First-principles data

compound; symmetry; system; functional; remark; surface energy γ [J m-2]
RuIr; P-3m1; (10-10) surface, 7.0 Å film; r2SCAN+rVV10; doubtful: it includes the strain energy of another functional's geometry; 3.26